{"compound": "(001) Sn3WO6 surface", "space_group": "No. 11", "method": "r2SCAN", "specific surface energy [J/m2]": 0.1}
{"compound": "(120) Hg2Cd surface", "space_group": "No. 58", "method": "r2SCAN", "specific surface energy [J/m2]": 0.4}
{"compound": "Sb4Si3O12", "space_group": "C2", "system": "(20-3) surface", "method": "r2SCAN", "specific surface energy [J/m2]": 0.8}
{"compound": "HfZr5N8", "space_group": "Cm", "system": "(203) surface", "method": "r2SCAN", "remark": "may be polar", "specific surface energy [J/m2]": 1.8}
{"compound": "AlSnAsO6", "space_group": "P312", "system": "(10-12) surface", "method": "r2SCAN", "remark": "may be polar", "specific surface energy [J/m2]": 1.7}
{"compound": "Sr3Ir2O8", "space_group": "P21/m", "system": "(110) surface", "method": "r2SCAN", "specific surface energy [J/m2]": 0.8}
{"compound": "(10-11) In2Ge3SiS2 surface", "space_group": "No. 156", "method": "r2SCAN+rVV10", "remark": "may be polar", "specific surface energy [J/m2]": 1.0}
{"compound": "CsKIn2Sb8", "space_group": "Pmn21", "system": "(011) surface", "method": "r2SCAN+rVV10", "remark": "may be polar", "specific surface energy [J/m2]": 0.5}